DFT results

GGA-PBEsol gives SrCu2Ga2 (P4/nmm) (remark: without LO-TO splitting) a top optical phonon of 206 cm-1.
HSE predicts that tetragonal TiPt₂Al (P4/mmm, #123) (-3% (001) biaxial strain) (remark: without LO-TO splitting) has a top optical phonon of 370 cm-1.
MACE-MPA-0 (machine-learned potential) predicts that tetragonal Pt₄Fe₄Ga (I4/mmm, #139) (remark: without LO-TO splitting) has a top optical phonon of 214 cm-1.
PET-OMAD-S+D3(BJ) (machine-learned potential) predicts that orthorhombic Li₅NI₂ (Immm, #71) (remark: without LO-TO splitting) has a top optical phonon of 643 cm-1.
GGA-PBEsol gives tetragonal Hf₅Ni₄Ge (P4/mmm, #123) (remark: without LO-TO splitting) a top optical phonon of 200 cm-1.
HISS+SOC gives trigonal CsRbPdC₂ (P3m1, #156) (remark: without LO-TO splitting) a top optical phonon of 1979 cm-1.
rVV10 gives triclinic C₃H₃N₃S₃ (P1̄, #2) (under an applied pressure of 1 GPa) (remark: without LO-TO splitting) a top optical phonon of 3212 cm-1.
MACE-MPA-0 (machine-learned potential) predicts that monoclinic La₃B₂C₂O₂ (C2/m, #12) (remark: without LO-TO splitting) has a top optical phonon of 971 cm-1.